Computed values

| crystal | system | theory | remark | result |
|---|---|---|---|---|
| a-SiCN:H with 39 at.% H (modeled as Si₃₆N₂₂C₂₈H₅₄) | reaction Si-H + NH3 → Si-NH2 + H2 of one molecule with one Si-H bond, via the lowest-energy TS located among the bonds studied | r²SCAN+rVV10 | barely checked against measurements; the glass is a bond-switching model; probably about 0.2 eV too low, to judge by coupled cluster on molecules | ΔE‡ relative to the molecule's lowest minimum beside the bond 1.24 eV |
| gas-phase reaction Pd(hfac)2 → Pd(hfac) + hfac | hfac: hexafluoroacetylacetonato | a collision-limit estimate on r²SCAN-D4//PBE0-D3(BJ) | not checked against measurements; the functionals disagree widely | upper-bound log10 k(p→∞) at 200 °C, with k in s⁻¹ -18.7; upper-bound log10 k(p→∞) at 300 °C, with k in s⁻¹ -11.4; upper-bound log10 k(p→∞) at 400 °C, with k in s⁻¹ -6.3 |
| H₃PO₄-assisted aqueous reaction Si(OSiH₃)₃-NHSiH₃ + H2O (Si–N cleavage, Si oxynitride cluster model) | associative attack at 1 molar etchant, with 3 more water molecules included explicitly | ωB97M-V/C-PCM//B3LYP-D4 | this method missed its lab check | Gibbs energy change ΔG for forming the prereaction complex from the separated reactants at 25 °C 35.3 kJ/mol; G_rel of the 1st TS (forming Si–O bond, 25 °C, zero at separated reactants) 67.8 kJ/mol; relative free energy ΔG of the adduct IM1 at 25 °C (separated reactants taken as zero) 56.0 kJ/mol; G_rel of the 2nd TS (H transfer, 25 °C, reference: reactants at infinite separation) 60.1 kJ/mol; ΔG(IM2) relative to isolated reactants (adduct, T = 25 °C) 24.5 kJ/mol; ΔG(separated reactants → Si-N cleavage TS3) at 25 °C 30.2 kJ/mol |
| clean TiSi₂(001) with the C54 structure | reaction [C6H6N]* + Hf(NMe2)4 → NMe2* + [C6H6N]Hf(NMe2)3 (Hf(NMe2)4 = tetrakis(dimethylamido)hafnium) at a full inhibitor layer of aniline (bound by aniline → C6H6N* + H*; 4.5 per nm²), 1.57 nm² surface unit cell, gas-phase pressure of 10 Pa | transition-state theory on optB88-vdW//r²SCAN+rVV10 | not checked against measurements; a surface atom is drawn up, over an unknown barrier; an inhibitor lifts off the surface, over an unknown barrier; from a constrained structure, not a true saddle; the final products' energy is unknown; the slab has a lower form; with estimated vibrations | base-10 logarithm of the per-site net rate in s⁻¹ at 150 °C, assuming no competing reactions -49.5; base-10 logarithm of the per-site net rate in s⁻¹ at 250 °C, assuming no competing reactions -41.4; base-10 logarithm of the per-site net rate in s⁻¹ at 350 °C, assuming no competing reactions -35.9 |
| SiClI₃* → SiI₃* + Cl* on Ni/Si-terminated NiSi(111) | - | rev-vdW-DF2 | not checked against measurements | reaction energy relative to isolated adsorbed species, without coadsorbate interactions -1.77 eV |
| an SnS-type monolayer of SnTe | at +4% biaxial strain, relaxed from a polar start | r²SCAN | not checked against measurements | valence band edge referenced to the upper vacuum level -4.811 eV; conduction band edge with respect to the vacuum level above the slab -3.516 eV |
| gas-phase dissociative ionization e⁻ + Mo(NtBu)F2 → MoF2⁺ + NtBu + 2 e⁻ | - | B2GP-PLYP-D3(BJ)//ωB97X-D3(BJ) | not checked against measurements | thermochemical threshold at 0 K 13.92 eV |
| reaction Mo(CH2CHCHCH2)3(g) + 8 O2(g) → Mo(s) + CH2CHCHCH2(g) + 8 CO2(g) + 6 H2(g) | - | CCSD(T) with measured sublimation enthalpies | - | ΔH_298K for the reaction -35.30 eV |
| BC adsorbed on Si-terminated NiSi2(111) | - | r²SCAN+rVV10//rev-vdW-DF2 | the same calculation in rev-vdW-DF2 missed its lab check | energy of formation from BH₃(g), CH₄(g) and H₂(g) 2.39 eV |
| anion dissociation (TaO(OH)₃⁻ → Ta(OH)₃ + O⁻, gas phase) | - | ωB97M-V//ωB97X-D3(BJ) | not checked against measurements; the ion is at best metastable | dissociation energy at 0 K 6.20 eV |
| t-phase ZrO₂ (P42/nmc) with 9.38% Ca (cation-site basis) and 4.69% compensating O vacancies (O-site basis) | zero external stress, random alloy modelled by one Zr₂₉Ca₃O₆₁ SQS | HSE06 | not checked against measurements; the tetragonal cell is distorted, and is tetragonal only on average | shortest pseudocubic lattice parameter 5.101 Å; intermediate pseudocubic lattice parameter 5.122 Å; longest edge of the pseudocubic cell 5.152 Å |
| amorphous In-Ga-Zn oxide (In:Ga:Zn = 4:1:1) | In atom (neighbours O at 2.03, 2.06, 2.06 and 2.11 Å; nearest metal Zn at 3.15 Å; 2.37 Å from the defect) at an O vacancy (charge +2; the missing O was bonded to 3 In and 1 Ga; nearest metals In at 2.2 Å, In at 2.4 Å, Ga at 2.6 Å, In at 2.8 Å and In at 3.8 Å) | LAK ΔSCF on r²SCAN geometries | not checked against measurements; a learned potential made the glass; without the cell's charged background, about 0.2 eV higher per unit of positive charge | In 3d core-level binding energy shift relative to the In average in the defect-free film 0.80 eV |